Computed values

We ran r²SCAN on r²SCAN+rVV10 geometries on a freestanding (001)-oriented monoclinic ZrO2 (P21/c) thin film with a thickness of 6 cation layers (2×1 supercell, non-passivated, 2 Nd_Zr and 1 V_O in each 54 Å² cell, dopants placed in the outermost cation layer) (remark: not checked against measurements; includes a lasting rearrangement of the host) and found that its solution energy (taking up hexagonal Nd2O3 and giving off monoclinic ZrO2) is -0.339 eV per Nd and its change on doping in the vacuum-level step (face near the dopants minus far face) is -1.91 eV.